When Ti substituting for Hf at the (011) twin boundary in monoclinic HfO₂ (substituting on the most open Hf site, charge 0, one solute atom per 1.13 nm²) is calculated with DFT (r2SCAN) (remark: not checked against measurements), the segregation energy relative to a substitutional site in bulk HfO₂ (negative = favorable segregation) is -0.42 eV.